Computed values

With mBJ, we obtain for Al4As3Sb in R3m a reciprocal of the direction-averaged inverse hole effective mass of 0.313 mₑ.
With PBEsol, we obtain for Hf3ZrO8 in I-42m, #121 (remark: doubtful) a reciprocal of the direction-averaged inverse hole effective mass of 1.271 mₑ.
Calculations on TiSiO4 in Cmmm with PBE yield a reciprocal of the direction-averaged inverse hole effective mass of 1.884 mₑ, a Hill-averaged shear modulus GH of 144.5 GPa, an E_VRH of 359.9 GPa, a ν_VRH of 0.245 and a polycrystalline longitudinal elastic wave velocity vl of 10.17 km s⁻¹.
Calculations on TlPbI3 in Cmcm, #63 ([001], [100] shear strain component = +1.5%) with LDA yield a reciprocal of the direction-averaged inverse hole effective mass of 0.763 mₑ.
Calculations on AlSb in F-43m, #216 (biaxial ε∥ = +2.4%, (111) plane) with RPBE yield a reciprocal of the direction-averaged inverse hole effective mass of 0.175 mₑ. Experimentally, unstrained AlSb (F-43m) has a hole mass of 0.4 m_e (mean value).
With vdW-DF-cx, we obtain for GaAsP2S6 in R3, #146 a reciprocal of the direction-averaged inverse hole effective mass of 0.889 mₑ.
Calculations on Zr3Ti2O10 in I4/mmm, #139 (pressurized to 1.5 GPa) with PBE (remark: doubtful) yield a reciprocal of the direction-averaged inverse hole effective mass of 0.651 mₑ.
Calculations on TlRbNiF4 in I4mm, #107 with PBEsol (remark: doubtful) yield a reciprocal of the direction-averaged inverse hole effective mass of 6.223 mₑ.
Calculations on MoW3S6Se2 in Cm, #8 (uniaxially strained by -1.6% along [001]) with PBE+D3(BJ) yield a reciprocal of the direction-averaged inverse hole effective mass of 0.744 mₑ, an E(ε) − E(0) of 3.412 meV atom⁻¹ and a σ (uniaxial, tension positive) of -3.735 GPa.
With LDA, we obtain for Ge2Sb2S5 in P-3m1, #164 a reciprocal of the direction-averaged inverse hole effective mass of 0.367 mₑ.
With r2SCAN, we obtain for Ba3Ti2SnO9 in Cmmm, #65 (remark: doubtful) a reciprocal of the direction-averaged inverse hole effective mass of 1.242 mₑ.
Calculations on Mg2Cd2SeTe3 in R3m with PBE yield a reciprocal of the direction-averaged inverse hole effective mass of 0.293 mₑ, a Hill-averaged shear modulus GH of 13.12 GPa, an E_VRH of 35.17 GPa, an elastic constant C11 of 57.60 GPa and an elastic constant C12 of 27.64 GPa.
With PBEsol, we obtain for a freestanding sheet of HfZrSe4 (uniaxial Δa/a0 = +3% at fixed transverse dimensions, with a the shortest lattice vector) a reciprocal of the direction-averaged inverse hole effective mass of 0.161 mₑ, an E(ε) − E(0) of 7.364 meV atom⁻¹ and a 2D uniaxial stress σ (positive in tension) of 1.984 N/m.
Calculations on BaCaTi2O6 in P4/mmm (+5.4% shear strain between [110] and [001]) with RPBE (remark: doubtful) yield a reciprocal of the direction-averaged inverse hole effective mass of 1.201 mₑ.
Calculations on Al2PAs in P3m1, #156 ([1-100], [0001] shear strain component = +3.6%) with WC yield a reciprocal of the direction-averaged inverse hole effective mass of 0.325 mₑ.
Calculations on Ga2Al2SnO8 in C2/m, #12 ((001) in-plane biaxial strain of +2%, no out-of-plane cell relaxation) with vdW-DF2 (remark: doubtful) yield a reciprocal of the direction-averaged inverse hole effective mass of 3.342 mₑ.